Within G₀W₀@r2SCAN + r2SCAN relaxation energies, interstitial Au in α-TeO2 (P41212) (remark: a lower state may be missing; spin-orbit coupling matters here, and is left out; less sure for a partly filled d or f shell; the carriers may be the host's own; a charge may not be stable; the host's gap may be too narrow; not converged with the cell's size; not checked against measurements) is found to have a transition level above valence band (+2/+1) of 1.02 eV.

Within LAK on r2SCAN geometries, an In atom (bonded to 5 O at 2.06 to 2.21 Å) in amorphous In-Ga oxide (In:Ga = 1:2) (defect-free, quenched sample 3) (remark: such values missed their lab check, which had only other elements; a learned potential made the glass) is found to have a quadrupole coupling C_Q of ¹¹⁵In of -118 MHz.

Within LAK on r2SCAN geometries, an O atom (bonded to 3 In and 1 Zn at 2.04 to 2.24 Å) in In-Zn-O in the amorphous phase (In:Zn at. ratio 2:1) (quenched sample no. 3, free of defects) (remark: such values missed their lab check; a learned potential made the glass) is found to have a quadrupole coupling C_Q of ¹⁷O of -1.14 MHz.

Cu substituting for Mo at the coincidence interface of tetragonal MoSi2(110) with two sheets of graphene (most stable site, one solute atom per 0.71 nm², matched at 4:13 surface cells, rotated by 13.9°, graphene strained by 2.1% and 1.8%) was studied in r2SCAN+rVV10 (remark: an idealized interface, with no sites tried inside the graphene), where its shortest Cu-Si distance from the solute equals 2.40 Å, its shortest Cu-Mo distance from the solute equals 2.98 Å, its Bader charge of the Cu solute equals -0.21 e and its Voronoi volume of the Cu solute equals 15.8 Å³.